1. N_S in free-standing monolayer 2H-WS<sub>2</sub> under 4% biaxial tensile strain: r2SCAN+rVV10 (remark: not checked against measurements) E<sub>f</sub> (q = 0) relative to N<sub>2</sub> gas and α-S 1.91 eV
2. Bi substitutional at the Mo site of freestanding single-layer 2H-MoS<sub>2</sub>: r2SCAN+rVV10 (remark: a lower bound, as the guest's own compounds aren't counted; not checked against measurements) formation enthalpy of the neutral defect in the Mo-rich limit, with the Bi chemical potential set by solid Bi 6.42 eV, formation enthalpy of the neutral defect in the S-rich limit, with the Bi chemical potential set by solid Bi 3.64 eV